Computed values

Calculations on a bilayer of GaSe-type GaInS2 (S-In-Ga-S from the bottom) on ZrS2 in AbC AbbA stacking (sites lettered from the bottom, anions in capitals, strained to a common lattice) with DFT (LDA) (remark: not checked against measurements) yield a valence-band maximum (VBM) vs. vacuum above the slab of -6.074 eV and a CBM energy referenced to the top-surface vacuum level of -5.118 eV.
With ωB97M-V/SMD//B3LYP-D4, we obtain for the cleavage of the Si–O bond in Si(OH)$_{3}$-OH by aqueous HF$_{2}$⁻ (associative attack at 1 molar etchant, with 4 more water molecules included explicitly) (remark: this method missed its lab check) a ΔE‡_elec(gas) contribution to ΔG‡ (25 °C) of -83.2 kJ/mol, a ΔΔG‡_solv (continuum model, 25 °C) of 62.9 kJ/mol, a vibrational zero-point term in the activation Gibbs energy at T = 25 °C of 14.4 kJ/mol, a thermal enthalpy contribution to ΔG‡ at 25 °C of -3.7 kJ/mol and a −TΔ‡S (25 °C) of 58.3 kJ/mol.
With DFT-r2SCAN, we obtain for polar Pca2₁ ZrO$_{2}$ with cation-site fractions of 3.12% Sr and 3.12% W (zero external stress, single Zr$_{30}$SrWO$_{64}$ SQS cell, concerted ferroelectric switching via tetragonal geometry) (remark: not checked against measurements) a switching barrier E$_{b}$ of 30.6 meV per formula unit, an energy difference between the reversed and initial states at fixed dopant positions of -6.6 meV per formula unit and a ½ΔP on switching, c-axis component of 49.4 μC/cm².
With RPBE//rev-vdW-DF2, we obtain for Ru(acac)2(CO)2 adsorbed on Ru(10-15) precovered with 5.9 NH per nm² (1.69 nm² cell, acac: acetylacetonate) (remark: the same calculation in rev-vdW-DF2 missed its lab check on clean surfaces; the search may have missed a lower arrangement of the layer) a ΔE$_{ads}$ (negative for stable adsorption) of 0.46 eV.
With LAK on r2SCAN geometries, we obtain for an O atom (neighbours In at 2.12 Å (which has 5 O), In at 2.21 Å (5 O), In at 2.21 Å (6 O), In at 2.23 Å (6 O); 2.67 Å from the defect) at an O vacancy (charge 0; the missing O was bonded to 4 In; nearest metals In at 1.8 Å, In at 2.0 Å, In at 2.4 Å, In at 2.6 Å and In at 3.3 Å) in amorphous In-Ga-O with In:Ga = 3:1 (remark: such values missed their lab check; a learned potential made the glass; it may ionize in a larger cell; the sign means little, as η is near 1) a C_Q (e²qQ/h) of ¹⁷O of 1.18 MHz and a quadrupolar asymmetry parameter η$_{Q}$ of 0.85.
With PBEsol on rescaled r2SCAN geometries, we obtain for helium in an interstitial position (He$_{\mathrm{i}}$) in Ti$_{2}$AlC (No. 194) (p(He) = 1 bar, compound formation neglected) (remark: not checked against measurements) a log10 of the helium solubility (atoms per host atom) at 100 °C of -38.9, a log10 of the helium solubility (atoms per host atom) at 400 °C of -24.3 and a log10 of the helium solubility (atoms per host atom) at 800 °C of -17.5.
Calculations on Be on In's site next to P on In's site in zinc-blende InP (F-43m) (charge +1, Cs symmetry, local vibrational mode: the highest of 14 found about its light atoms) with HSE06 at r2SCAN's lattice (remark: further local modes may be missing; the cell may be too small) yield a harmonic vibrational frequency (64-site supercell, single k-point) of 515 cm^-1.
Calculations on an O atom (bonded to 2 In and 1 Ga; to 3 In and 1 Ga without the defect; 2.55 Å from the defect) at an O vacancy (charge +2; the missing O was bonded to 3 In and 1 Ga; nearest metals In at 2.3 Å, In at 2.3 Å, Ga at 2.5 Å, In at 2.9 Å and Ga at 3.6 Å) in amorphous In-Ga oxide (In:Ga = 1:2) with DFT-r2SCAN (remark: not checked against measurements; a learned potential made the glass; includes a lasting rearrangement of the glass; without the cell's charged background, about 0.2 eV higher per unit of positive charge; with the core hole its sign may differ) yield an initial-state contribution to the O 1s binding energy shift from the average over O atoms in the defect-free film of 0.01 eV and an initial-state ΔBE(O 1s) vs. the same atom without the defect of 0.33 eV.